DFT results

crystal & symmetry & system & method & lattice strain Δd/d_0 of the (0001) planes [%] \\
\hline
MgSiN2 & R3m, No. 160 & under biaxial strain of -1.5% in the (0001) plane & DFT (PBE) & 0.493 \\